Calculated properties

When nickel in an interstitial position in 3C-carborundum (charge state +1, 1 unpaired electron, free-carrier scattering neglected) is calculated with HSE06 (partly with r2SCAN force constants) + T-matrix and Boltzmann transport (remark: the same calculation in r2SCAN missed its lab check on dopants that give free carriers; the defect's scattering is probably a little low; leaves out scattering by the defect's spin or reorientation; may not be converged in the phonon mesh), the threshold defect concentration (lowering the lattice thermal conductivity at 300 K by 10%) is 2.1e+18 cm⁻³ and the threshold defect concentration (lowering the lattice thermal conductivity at 300 K by 50%) is 5.3e+19 cm⁻³.